Computed values

Formula & System & Theory & Remark & Log10 of an upper bound on the total one-step unimolecular decomposition rate in s⁻¹ (100 °C) & Log10 of an upper bound on the total one-step unimolecular decomposition rate in s⁻¹ (200 °C) & Log10 of an upper bound on the total one-step unimolecular decomposition rate in s⁻¹ (300 °C) & Log10 of an upper bound on the total one-step unimolecular decomposition rate in s⁻¹ (400 °C) & Temperature at which an upper bound on the total one-step unimolecular decomposition rate reaches 0.01 s⁻¹ [°C] \\
\hline
gaseous CoCp2 & 10 Pa diluted in 100 Pa N2 & unimolecular rate theory on PBE0-D3(BJ) & the same calculation in ωB97M-V missed its lab check on main-group rates; a ground state's spin is unsure & -28.3 & -18.1 & -11.4 & -6.7 & 545 \\